## (10-10)-oriented Bi2GaHf6 surface (space group P-62m), 6.6 Å film
HSE06 results
work function: 3.90 eV

## (110)-oriented Al2ZnSc3 surface (space group P4/mmm), 7.0 Å film
HSE06 results
remark: doubtful: the cells may differ in a second way, such as a distortion that only some of them made, so their differences needn't come from the stated change
work function: 4.02 eV

## CaCuBi (space group F-43m), (110) surface, 11.6 Å film
optB88-vdW results
remark: doubtful
work function: 3.52 eV

## (010)-oriented InZrSb2 surface (space group Amm2), 4.0 Å film
r2SCAN results
work function: 4.77 eV

## (110)-oriented Al2CoTa surface (space group P4/mmm), 12.0 Å film
v2-sregTM results
work function: 4.47 eV

## (11-20)-oriented NbTaCr2C4 surface (space group R-3m), 6.1 Å film
PBEsol results
work function: 4.48 eV

## GaYI (space group P-3m1), two-dimensional structure, 1 layer
LDA results
work function: 4.39 eV

## (10-10)-oriented Hf6Si2P surface (space group P-62m), 6.2 Å film
SOGGA results
work function: 3.96 eV

## Zr4Zn3Al (space group P4/mmm), (110) surface, 4.3 Å film
HSE06 results
work function: 3.54 eV

## (001)-oriented Ti4C2O surface (space group C2/m), 9.2 Å film
r2SCAN+D3(BJ) results
work function: 4.49 eV

## (11-20)-oriented WNb2ZrN4 surface (space group P3m1), 5.9 Å film
r2SCAN results
work function: 3.78 eV

## (001)-oriented W6Ta5Hf surface (space group Immm), 20.5 Å film
HISS results
work function: 5.14 eV

## Y3Ni2Zn (space group P4/mmm), (101) surface, 12.9 Å film
MS0 results
work function: 3.43 eV

## CaLa, (110) film, about 10 Å thick ({100} on the underlying cubic axes)
r2SCAN results
work function: 2.78 eV

## (110)-oriented NbVO4 surface (space group C2/m), 3.7 Å film
PBEsol+SOC results
work function: 4.67 eV

## (010)-oriented CoZr2Si surface (space group Pmc2_1), 5.3 Å film
optB88-vdW results
work function: 4.11 eV

## Hf2MoPd (space group P4/mmm), (110) surface, 9.3 Å film
PBEsol results
work function: 4.35 eV

## (11-20)-oriented ZnCo3 surface (space group R-3m), 3.8 Å film
HSE06 results
work function: 3.98 eV

## Cu5Ge (space group C2/m), (100) surface, 3.8 Å film
LDA results
remark: doubtful
work function: 4.54 eV

## (110)-oriented RhBa3 surface (space group Cmcm), 12.2 Å film
PBEsol results
work function: 2.36 eV

## (100)-oriented Zr4NS surface (space group I4_1md), 7.9 Å film
HISS results
work function: 3.22 eV

## (010)-oriented Ti5ZrC6 surface (space group C2/m), 9.3 Å film
PBEsol results
work function: 3.92 eV

## (010)-oriented AuHfN surface (space group Pmmn), 10.1 Å film
r2SCAN+SOC results
work function: 4.01 eV

## Mo2SSe2Te, Br substituting for S in a sheet, 16.7% Br
HSE06 results
remark: doubtful: the cells may be in different spin or electronic states, so their differences needn't come from the stated change
work function: 3.58 eV